formula & symmetry & system & functional & remark & result \\
\hline
gamma-titanium aluminide & - & titanium-site ruthenium (Ru$_{Ti}$), 6.25% Ru-doped & r2SCAN-L & - & DOS within ~0.4 eV of E$_F$ 0.842 states/eV per atom \\
GdY3Cu2O8 & Amm2 & - & r²SCAN & - & net spin moment 0.50 μ_B/atom \\
ZrPd$_2$Sb & P6$_3$/mmc & antimony-site germanium (Ge$_{Sb}$), 1-in-8 replacement & HSE12s & - & DOS within ~0.4 eV of E$_F$ 0.435 states/eV per atom \\
Ta$_2$CrFe$_3$ & R$\bar{3}$m & - & PBEsol+DMFT & - & largest screened d-shell local moment in the paramagnetic phase 0.733 μ_B; maximum equal-time d-shell moment 2.076 μ_B \\
orthorhombic silicon diselenide & - & silicon-site manganese (Mn$_{Si}$), 1-in-12 replacement & rVV10 & - & total magnetic moment per cell 3 μ_B; max. atomic spin moment m$_s$ 2.864 μ_B \\
MgIn$_8$ & I4/mmm & magnesium-site copper (Cu$_{Mg}$), 1-in-4 replacement & r²SCAN & - & lattice parameter a 9.508 Å; cell parameter along the c axis 5.024 Å; avg. dopant–NN distance (12 neighbors) 3.194 Å; relative change in mean atomic volume -1.151 % \\
CaOBr & - & two-dimensional structure & SG4 & - & electron affinity 4.08 eV \\
K4CdCl6 & R-3c & neutral K vacancy (8-fold site), 44-atom cell & DD-RSH-CAM & - & total magnetic moment per cell 1 μ_B; max. atomic spin moment m$_s$ 0.131 μ_B \\
CaFe$_2$SiP & I4mm & neutral silicon antisite on the iron site (Si$_{Fe}$), simulation box of 25 atoms & MS1 & - & DOS within ~0.4 eV of E$_F$ 0.639 states/eV per atom \\
wolframite-type gallium tantalate & - & tantalum-site nickel (Ni$_{Ta}$), 1-in-4 replacement & r²SCAN & - & lattice parameter a 4.526 Å; cell parameter along the b axis 5.524 Å; cell parameter along the c axis 4.945 Å; avg. dopant–NN distance (6 neighbors) 1.892 Å; relative change in mean atomic volume -2.793 % \\
Au$_2$Ag$_3$Zn$_6$(100) slab & C2/m & 12.5-Å-thick slab & HSE06 & doubtful: it includes the strain energy of another functional's geometry & surface energy 0.76 J/m2 \\
ZrGa2Al & I-4m2 & (100) surface, 3.9 Å film & PBEsol & - & surface energy 1.75 J/m2 \\
Ta5Ti3C8 & C222 & Nb substituting for Ti (site 2 of 2), 1 in 6 & r²SCAN & - & DOS within ~0.4 eV of E$_F$ 0.294 states/eV per atom \\
CaYPd$_4$Al$_2$ & P$\bar{6}$m2 & - & HSE06 & doubtful: it includes the strain energy of another functional's geometry & ΔH$_f$ -1.00 eV atom⁻¹ \\
LaZnSi & P-6m2 & Ag substituting for Zn, 1 in 8 & HSE06 & - & DOS within ~0.4 eV of E$_F$ 0.503 states/eV per atom \\
LiFeHfTiO$_6$ & R3 & - & PBEsol & - & polycrystalline transverse sound velocity 3.073 km/s; elastic Debye temperature θ$_D$ 466.6 K \\